Computed values

BEEF-vdW on rev-vdW-DF2 geometries gives an ordered monolayer of the phosphonic acid C18H39O3P (R-PO(OH)2 → RPO3H* + ½ H2, R = octadecyl) on bare Co(0001) (4.76 molecules per nm², 1 per cell) (remark: not checked against measurements; uncertain by about 0.2 μB) a change in the ferromagnetic slab's spin moment on coating of 0.0 μB per molecule.
BEEF-vdW on rev-vdW-DF2 geometries gives an ordered monolayer of the phosphonic acid C12H27O3P (R-PO(OH)2 → RPO3H* + ½ H2, R = dodecyl) on clean Ni(111) (3.85 molecules per nm², 1 per cell) (remark: not checked against measurements; uncertain by about 0.2 μB) a change in the ferromagnetic slab's spin moment on coating of 0.2 μB per molecule.